compound & theory & remark & harmonic Gibbs free energy of adsorption at 10 Pa and 200 °C [eV] & harmonic Gibbs free energy of adsorption at 10 Pa and 300 °C [eV] & harmonic Gibbs free energy of adsorption at 10 Pa and 400 °C [eV] \\
\hline
Mo(110) with adsorbed AlHI$_{2}$ & r²SCAN+rVV10//rev-vdW-DF2 & the same calculation in rev-vdW-DF2 missed its lab check on binding energies; a bond is so stretched that an adsorbate may be little more than its pieces; some starts fell apart, so it may be short-lived & -3.25 & -2.98 & -2.72 \\
adsorbed Al(C$_{2}$H$_{5}$)$_{2}$F on Al-terminated Al$_{3}$Ta(110) & optB88-vdW//rev-vdW-DF2 & the same calculation in rev-vdW-DF2 missed its lab check on binding energies & -0.30 & -0.01 & 0.29 \\